HISS run on Ge6SiC [R3m], +1% uniaxial deformation along [0001] finished: near-Fermi-level density of states (DOS, window half-width ≈ 0.2 eV) = 0.039 states/eV per atom, energy relative to the unstrained structure = 1.350 meV per atom, uniaxial stress (+ tensile, − compressive) = 2.194 GPa
HSE06 hybrid DFT run on AlIn2PAs2 [P3m1] (remark: doubtful: it includes the strain energy of another functional's geometry) finished: formation energy from the elements = -0.43 eV/atom
HSE06 hybrid DFT run on ZnNaLi2F6 [Fm-3m] finished: lowest optical-branch frequency at the BZ center (negative for an imaginary mode) = -474.8 cm⁻¹
r2SCAN+rVV10 run on InVSbF6 [P3], (0001) biaxial strain, ε∥ = +2%, ε⊥ = 0 finished: lowest optical-branch frequency at the BZ center (negative for an imaginary mode) = 70.43 cm⁻¹
GGA-PBEsol run on Mg3Zn2S2SeTe2 [Cm] (remark: doubtful) finished: average high-frequency dielectric constant = 6.020, long-wavelength refractive index n∞ averaged over polarisation directions = 2.454
HSE06 hybrid DFT run on TiMoSe4 [P-6m2] (remark: doubtful: the gap is so narrow that the bands may be crossed or inverted) finished: calculated minimum direct energy gap = 1.344 eV
r2SCAN meta-GGA run on ordered Hg0.6Zn0.4S [R3m] finished: V/N = 23.3 Å3/atom
BLYP run on Ga2SeTeS [Cc] (remark: doubtful: it includes the strain energy of another functional's geometry) finished: formation energy from the elements = -0.48 eV/atom
mBJ run on TiMgO3 [R32] (remark: doubtful) finished: hole effective mass (harmonic mean over directions) = 2.290 m_e
GGA-PBEsol run on CaCu4P2 [R-3m], +1% biaxial strain in the (0001) plane, other dimensions held finished: lowest optical-branch frequency at the BZ center (negative for an imaginary mode) = 82.19 cm⁻¹
GGA-PBEsol run on Al3CuAs2Se2 [P-4m2] finished: calculated minimum direct energy gap = 0.922 eV
r2SCAN+D3(BJ) run on SiS2F5 [C2/m] finished: V/N = 14.2 Å3/atom
GW (G0W0@HSE06) run on RbC2N2Br [C2/m], under biaxial strain of -0.75% in the (001) plane finished: calculated Eg = 8.59 eV
r2SCAN meta-GGA run on SnSr2O4 [Pbam] finished: V/N = 14.8 Å3/atom
RS-DDH run on ordered AlP0.8As0.2 [I-4], pressure: 0.5 GPa finished: calculated minimum direct energy gap = 2.624 eV
GGA-PBEsol run on B2 NiMn [Pm-3m], +1.6% uniaxial strain along [110] finished: total magnetic moment per atom = 2.15 Bohr magnetons per atom
r2SCAN+SOC run on InLaSi2 [P-3m1] finished: formation energy from the elements = -0.46 eV/atom
r2SCAN meta-GGA run on YLuPBiO8 [I-4m2] finished: average electron effective mass = 0.64 m_e
HSE06 hybrid DFT run on Co2PtNi5 [I4/mmm] (remark: doubtful: the cell isn't fully relaxed) finished: formation energy from the elements = -0.24 eV/atom
GGA-PBEsol run on FeGa2AsS3 [Cm] (remark: not the ground state) finished: V/N = 21.7 Å3/atom
HSE06 hybrid DFT run on CrAu5 [Pmmm] finished: near-Fermi-level density of states (DOS, window half-width ≈ 0.4 eV) = 0.218 states/eV per atom, largest on-site spin moment = 4.122 μB
r2SCAN meta-GGA run on Sn4Ge7Pb [P3m1] finished: V/N = 28.3 Å3/atom
HSE06 hybrid DFT run on LaBa5 [P4/mmm] (remark: doubtful: it relaxed to a cell whose proportions differ from the given one's by over 8%) finished: ω_max(Γ) of the simulation cell = 81.41 cm⁻¹
GW (G0W0@r2SCAN) run on BaSi2 [P4332], +0.5% uniaxial deformation along [001] (remark: doubtful) finished: calculated Eg = 0.33 eV; vs experiment: unstrained BaSi2 (Pnma): band gap 1.3 eV